DFT results

* Sc4Pd3Cu [P4/mmm]: r2SCAN hyperbolic window width 0.00 eV, average interband contribution to Im(ε) in the 800–2500 nm range 22